At the PET-MAD-S 1.6 (machine-learned potential) level, MgTi3C [Pm-3m] (remark: without LO-TO splitting) shows a highest optical phonon frequency at Γ of 598 cm^-1.
At the r2SCAN+rVV10 level, Mg₃CdZn₂Se₆ [Cm] (remark: doubtful: it includes the strain energy of another functional's geometry) shows an E_f of -1.1 eV per atom.
According to HSE06+D3(BJ), SbAs5S3Se6 [Cm] (+1.5% uniaxial strain along [100]) has a calculated lowest direct band-gap energy E_dir of 1.027 eV.
At the MACE-MPA-0 (machine-learned potential) level, ordered Cd₀.₇₅Hg₀.₂₅S₀.₅Te₀.₅ [Pm] shows an E_f of -0.4 eV per atom.
According to optB86b-vdW, C7H10NO5P [P-1] (at 2 GPa) has an electron effective mass of 2.42 m_0.
At the HSE06 level, CaGa₂Se₂Te₂ [Cccm] (biaxial ε∥ = +3.6%, (001) plane) shows an a of 6.793 angstrom, a unit-cell parameter b of 11.33 angstrom, a unit-cell edge length c of 11.07 angstrom, a calculated density of 4.622 g/cm³, a mean nearest-neighbour distance of 2.632 angstrom and a d_min(Se–first shell) of 2.456 angstrom.
According to PET-OMAD-S (machine-learned potential), MgHg₈ [I4/mmm] (remark: doubtful: it relaxed to a cell whose proportions differ from the given one's by over 8%) has a mean atomic volume of 22 A^3/atom.
At the r²SCAN level, Pb₃CdSSe₃ [Imm2] shows a calculated lowest direct band-gap energy E_dir of 1.403 eV.
At the rVV10 level, Nb3B4 [Immm] (remark: doubtful: it includes the strain energy of another functional's geometry) shows an E_f of -0.7 eV per atom.
According to MACE-MPA-0 (machine-learned potential), BeAu2SiTe4 [I-42m] has a K0 of 49 GPa.
According to PET-OMAD-S (machine-learned potential), Ba₂BiCl [R3̄m] has an elastic stiffness coefficient c44 of 13.17 GPa, a Poisson's ratio (Voigt–Reuss–Hill average) of 0.274, a polycrystalline longitudinal elastic wave velocity vl of 2.353 km s⁻¹, a speed of sound (shear waves, polycrystal) of 1.313 km s⁻¹ and a ΘD (elastic) of 128.0 K.
According to HSE06, Ca₂Co₃Au [R3̄m] (remark: doubtful; without LO-TO splitting) has a highest optical phonon frequency at Γ of 241 cm^-1.
According to PBEsol, CsGeO₆Cl [P312] (+0.8% [112̄0] uniaxial strain) has a calculated lowest direct band-gap energy E_dir of 1.949 eV.
According to r²SCAN, ordered Ta₀.₅Nb₀.₅MnNi₂ [P4/mmm] (+1% uniaxial deformation along [001], cell otherwise fixed) has a magnetic moment of 0.7 μB/atom.
At the HSE06 level, Cs₃ScBr₆ [Fm3̄m] shows a calculated lowest direct band-gap energy E_dir of 4.808 eV.
According to PBEsol, Fr₂PtH₄ [I4/mmm] (remark: without LO-TO splitting) has a highest optical phonon frequency at Γ of 2051 cm^-1.